Simulation summary

Within r2SCAN meta-GGA, YScRh2 [P4/mmm] is found to have an interband contribution to ε_2 at 3 eV of 7.4 and an interband contribution to ε_2 at 5 eV of 11.